Computed values

Ag3 Al5 (C2/m) / r²SCAN / d_NN(Ag–Al): 2.76 Å / distance between nearest aluminum atoms: 2.78 Å
CsTaN2 (I-42d) / r²SCAN / mean atomic volume: 21.3 Å³ per atom